When the NV⁻ center in diamond with Si at the back site under (+0.5, +0.5, 0)% strain (0.555% ¹³C, 10% ²⁹Si) is calculated with PBE (216 sites) and PyCCE, the ¹³C Fermi contact term at C1 is 126 MHz, the number of nuclear spins usable as memories per center is 0.287, the effective transverse relaxation time T_2* is 3.41 µs and the T_2 is 1.77 ms.